crystal, space group, case, method, remark, result, expt.
Ca1 Cu4 La1, Immm, -, r2SCAN meta-GGA, -, SC gap 0.066 meV; λL 54 nm; ξ 1100 nm; renormalized Sommerfeld coefficient γ0(1 + λep) 13 mJ/(K² mol of formula units); DOS at EF summed over both spin channels 0.62 per eV per atom; ωp 4.4 eV, -
Co1 Ge2, Cmce, -, r2SCAN meta-GGA, -, a-axis resistivity at 300 K 95 μΩ·cm; resistivity ρb at T = 300 K 13 μΩ·cm; ρc(300 K) 13 μΩ·cm, Co1 Ge2 (phase not stated): resistivity 35 μΩ cm
Hf6 Rh1 Sb2, P-62m, -, r2SCAN meta-GGA, -, SC gap 0.023 meV; λL 66 nm; ξ 2900 nm; renormalized Sommerfeld coefficient γ0(1 + λep) 15 mJ/(K² mol of formula units); DOS at EF summed over both spin channels 0.50 per eV per atom; ωp 3.5 eV, -
BaCaSi, P4/nmm, holes, r2SCAN + spin-orbit coupling, "The undoped crystal's own electrons and holes change the coefficient by 10 μV/K or more up to 10¹⁸ per cm³ at 300 K, up to 10²⁰ at 600 K and up to 10²⁰ at 900 K, and the second set's often at heavier doping and lower temperature too. Those values, of which some even have their sign reversed, hang on the gap, and on giving electrons and holes the same relaxation time. r2SCAN usually makes a gap too narrow. HSE06 gives these bands a gap of 0.44 eV", absolute Seebeck coefficient S(T = 300 K) at doping level N = 1e+18 cm⁻³ 298 μV K⁻¹; absolute Seebeck coefficient S(T = 300 K) at doping level N = 1e+19 cm⁻³ 349 μV K⁻¹; absolute Seebeck coefficient S(T = 300 K) at doping level N = 1e+20 cm⁻³ 180 μV K⁻¹; absolute Seebeck coefficient S(T = 300 K) at doping level N = 1e+21 cm⁻³ 50 μV K⁻¹, -